DFT results

HSE06 on r2SCAN+rVV10 geometries gives a t-HfO2 (112) slab in vacuum (P42/nmc, 8 cation layers) (+3% biaxially strained bare slab, indexed to a 3.6 × 3.6 × 5.2 Å cell) (remark: not checked against measurements; the film left that phase as it relaxed, and what it became depends on the search) a slab excess energy over the equally strained bulk, divided by the combined area of both faces of 1.049 J/m², a ΔE vs. unstrained bulk m-phase (P21/c) of 511.4 meV per cation and a magnitude of the vacuum-level step across the film of 0.00 eV.

DFT-r2SCAN gives a Ga atom (with a share of the trapped electrons; neighbours O at 1.88, 1.94 and 2.00 Å; nearest metal Zn at 2.42 Å; 4.23 Å from the defect) at interstitial H (charge -1; as a hydroxyl; nearest metals Zn at 2.4 Å, Zn at 2.4 Å, Zn at 2.5 Å, In at 2.8 Å and In at 2.9 Å) in amorphous phase of In-Ga-Zn-O with 3:1:2 cation stoichiometry (remark: not checked against measurements; a learned potential made the glass; metals trap two of the electrons, and in HSE06 such forms are almost never as stable as charge +1; without the cell's charged background, about 0.2 eV higher per unit of positive charge; with the core hole its sign may differ) a ΔEB(Ga 1s, initial state) with respect to the pristine-film Ga average of 0.02 eV and an initial-state Ga 1s core-level shift (CLS) from the same atom's binding energy in the pristine structure of -0.19 eV.

DFT-HSE06 predicts that a single nickel atom adsorbed on a suspended GaSe monolayer (remark: the same atoms are lower as another defect; such sites, shapes and spins missed their lab check) has a total spin moment, charge state +1 of 1 μ_B, a Ni–Se bond length to the nearest neighbor (q = +1) of 2.45 angstrom, an out-of-plane height of Ni above the monolayer's outer atomic plane in the +1 charge state of 1.11 angstrom, a Bader (QTAIM) charge of the Ni atom, q = +1 of 0.49 e, a total spin moment, charge state 0 of 0.0 μ_B and a Ni–Ga bond length to the nearest neighbor (q = 0) of 2.13 angstrom.

CCSD(T)//ωB97X-D3(BJ) gives the gas-phase dissociation CH2FCHF → CHF=CHF + H (parent molecule: 1,2-difluoroethyl radical) (remark: not checked against measurements) a bond strength (BDE, 0 K) of 1.59 eV.

r2SCAN + Landauer transport predicts that the bcc W(110) / 1 atomic plane of hcp Ti(0001) / bcc W(110) junction (stacking listed from the bottom, 15:14:15 coincidence supercell, up to 1.3% strain, close-packed rows aligned) (remark: this method missed its lab check on sharp joins of pure metals; an idealized interface; a layer is distorted or partly rebuilt) has an area-specific resistance of 1.17 fΩ m², a mean probability of electron backscattering at the interface of 48.6 % and a G/A (Landauer) of 0.4164 ×10¹⁵ S/m².

PBE0-D3(BJ) on r2SCAN+rVV10 geometries gives one CH4 molecule in reduced-density amorphous SiO2 (at the migration bottleneck of one glass model, inside a ring with 9 Si and 9 O members, centred 2.62 Å from the nearest atom before gas insertion, tightest contact 2.24 Å from guest H to host O) (remark: not checked against measurements; the glass is a bond-switching model) a permeation activation energy EP (maximum along the most favorable pathway through the glass, measured from the free gas) of 0.03 eV and a bottleneck energy of the easiest diffusion path through the glass, relative to the most stable site of 0.35 eV.

RPBE on r2SCAN geometries gives the recoil ejection of F from the surface of (110)-oriented tungsten with 3.5 × 10¹⁴ fluorine atoms/cm² added to its bare surface (momentum imparted along the outward normal to the topmost atom, F, held to the surface by 2 F-W bonds, 0.85 nm² surface cell at 0 K) (remark: the same calculation in r2SCAN missed its lab check on differences between elements' cohesive energies) a neutral F removal energy at frozen geometry of 4.81 eV.

PBE0-D3(BJ)//ωB97X-D3(BJ) predicts that gaseous CoH(CO)3 (name: tricarbonylhydridocobalt) (remark: not checked against measurements; the double hybrid and the other functionals disagree) has a VIE of 7.63 eV, an adiabatic ionisation potential (AIP) of 7.47 eV, an adiabatic electron affinity of 1.76 eV and a first VDE of the corresponding monoanion of 2.49 eV.

r2SCAN+rVV10 predicts that a surface Mo atom (bonded to H and 10 Mo, and to Si of the adsorbate; 0.1 Å above the adsorbate-free surface's top heavy atom; one of 3 alike) beside reacted SiH3(NiPr2) (split into C6H16NSi (on Mo) and H (on Mo)) on clean Mo(110) surface (adsorbed at an areal density of 0.89/nm²) (remark: other products may be lower) has a d(Mo–H) of 1.84 angstrom, a shortest Mo–Mo bond length of 2.68 angstrom, a longest Mo-Mo bond distance of 3.21 angstrom and a Mo–Si(ads) bond length of 2.52 angstrom.

harmonic transition-state theory on rev-vdW-DF2 gives the reaction CH3F* → CH3* + F* on Ru(0001) (remark: this method missed its lab check on barriers) a log₁₀ of the forward rate constant kf (s⁻¹) at 200 °C of -0.2, a log₁₀ of the forward rate constant kf (s⁻¹) at 300 °C of 1.8, a log₁₀ of the forward rate constant kf (s⁻¹) at 400 °C of 3.3, a log10 of the reverse reaction rate per site in s⁻¹ at unit coverages and 300 °C of -8.7 and a log10 of the reactive sticking coefficient at 300 °C of -10.5.

HSE06+rVV10 on r2SCAN+rVV10 geometries predicts that Cr single atom on pristine 1H-phase WSe2 monolayer, free-standing (adsorption minimum, periodically repeated 81-atom sheet) has a highest occupied level relative to vacuum on the atom side of -4.03 eV and a lowest unoccupied level relative to vacuum on the atom side of -3.47 eV.

DFT-r2SCAN gives hexagonal BaZrSe3 (space group P63/mmc) (cell and coordinates from the r²SCAN meta-GGA) (remark: without dispersion, so weakly bound layers or chains may lie too far apart; its Fermi surface is small, so slight doping could change this greatly; it has a gap, or nearly one, in some functional, so may be no metal) a ρ₀λ product along a (constant mean free path approximation) of 889 ×10⁻¹⁶ Ω m², a resistivity–mean free path product for transport along c, constant-λ approximation of 1610 ×10⁻¹⁶ Ω m² and a product of bulk resistivity and electron mean free path ρ0λ (constant λ, conductivity averaged over directions) of 1050 ×10⁻¹⁶ Ω m².

ωB97M-V/SMD//B3LYP-D4 predicts that the second intermediate in the aqueous cleavage of the Si-O bond of Si(OSiH3)2Cl-OSiH3 (a cluster model of SiO2) by HF with H3O⁺ (3 further explicit waters, etchant at 1 mol/L, its parts already together, associative path; at this point: adduct) has a Wiberg bond index (WBI) for the Si-O bond to the departing group of 0.43, a q_IAO(central Si) of 1.82 e, an IAO charge on the leaving O of -0.84 e and a Wiberg bond index of the newly formed Si–F bond of 0.62.

r2SCAN+rVV10 gives a surface Cu atom (bonded to 9 Cu, and to C of the adsorbate; 0.1 Å above the adsorbate-free surface's top heavy atom; one of 6 alike) beside reacted InMe3 (split into CH3In (on Cu) and 2 × CH3 (on Cu)) on bare Cu(111) (coverage 1.14 per nm²) (remark: other products may be lower) a shortest Cu–Cu bond length of 2.49 angstrom, a longest Cu-Cu bond distance of 2.56 angstrom and a Cu–C(ads) bond length of 2.19 angstrom.

rev-vdW-DF2 predicts that the reaction Cu(dmap)2* → Cu(CH3N(CH3)CH2CH(CH2)O)(dmap)* + H* on Al-terminated θ-CuAl2(001) precovered with 1.6 dmap per nm² (1.83 nm² cell, dmap: 1-dimethylamino-2-propoxide) (remark: the surface itself rearranges; the layer rearranges into a higher form than its reference, and a lower one may exist; a lower path, on which other bonds change too, may exist) has a C-H separation at the saddle point for the dissociating bond of 1.61 angstrom, an absolute value of the transition-state imaginary frequency, frozen slab of 1308 cm⁻¹, a q_ads(TS), net Bader charge of -2.86 e and a ZPE difference between transition state and initial state of -0.18 eV.

HSE06 on r2SCAN geometries (VASP) predicts that C substituting for In at the (111) coherent twin boundary in InP (space group F-43m) (rotational twin, +1 charge state, energy zero at its bulk site on the lower-energy side of the polar interface) (remark: not checked against measurements; uncertain by about 0.005 eV from the potential step across the fault) has a relative defect energy ΔE at a hexagonal (h) site 1.3 Å from the fault mid-plane towards the anion-polar face of 0.043 eV and an E_site at d = 2.1 Å from the fault center (cation-face side, cubic layer) of -0.035 eV.